Simulation summary

At the HSE06 level, the O_C-H_i complex in 3C-SiC in #216 (charge-state-specific ground-state geometry) (remark: the pair may not be bound; not checked against measurements) shows a relaxation volume for q = +3, EF at the VBM of 1.1 Å3, a relaxation volume of the defect with charge +3, electron chemical potential at the CBM of -0.1 Å3, a (dE_f/dε_∥)_min over orientations, (001) biaxial strain, tension positive, q = +3, EF = E_VBM of -44 meV/%, a largest (most positive) strain derivative of the formation energy among defect orientations, (001) biaxial tension, charge state +3, Fermi level at the valence band maximum of -9 meV/%, a dE_f/dε for uniaxial stress ∥ [110] (ε > 0 in tension, q = +3, EF = E_VBM, min. over orientations) of -47 meV/% and a maximum strain derivative of the defect formation energy over orientations, uniaxial tension along [110], charge state +3, Fermi level at the VBM of 16 meV/%.
At the scalar-relativistic r²SCAN level, an isolated B⁰–Br⁰ atom pair (lowest-energy state found, zero impact parameter, as a function of c.m. collision energy) (remark: not checked against measurements) shows a distance of closest approach r0 at E = 1 eV of 1.377 Å, a distance of closest approach r0 at E = 3 eV of 1.325 Å, a distance of closest approach r0 at E = 10 eV of 1.205 Å, a distance of closest approach r0 at E = 30 eV of 1.030 Å, a distance of closest approach r0 at E = 100 eV of 0.780 Å and a distance of closest approach r0 at E = 300 eV of 0.551 Å.
According to r²SCAN on r²SCAN+rVV10 geometries, a surface Cu atom (bonded to 9 Cu, and to Cl of the adsorbate; level with the adsorbate-free surface's top heavy atom; one of 10 alike) beside reacted SnCl4 (split into Cl2Sn (on Cu) and 2 × Cl (on Cu)) on clean Cu(111) (coverage = 1.14/nm2) (remark: other products may be lower) has an initial-state Bader charge of Cu (no core hole) of 0.15 e, a Bader charge on Cu in the core-hole state, including the charge of the hole of 0.65 e and a full span of initial-state Cu 2p3/2 XPS shifts within the set of like atoms (highest − lowest) of 0.13 eV.
According to LC-ωPBE-D3(BJ)/SMD//B3LYP-D4 with no outer waters, the aqueous equilibrium [Ce(H2O)8]³⁺ + NO3⁻ ⇌ [Ce(NO3)(H2O)8]²⁺ (ligand, in any protonation state: nitrate) (remark: the same calculation in ωB97M-V/SMD missed its lab check; the method's mean absolute error on like measurements is 8.8 log units) has a decadic logarithm of the complexation constant at 25 °C of -0.8.